Computed values

We ran HSE06 with spin-orbit coupling on CuZn₂GaTe₄ (I4̄2m) and found that its Eg,dir − Eg (HSE06+SOC) is 0.00 eV and its SOC-induced band gap narrowing (HSE06) is 0.27 eV. We ran HSE06 hybrid DFT on WMoO₆ (P2₁/c) and found that its computed min. direct gap is 2.88 eV.